Calculated properties

At the SCAN+rVV10 level, Na₂PRb in Pmmn shows a heat of formation of -0.40 eV atom⁻¹.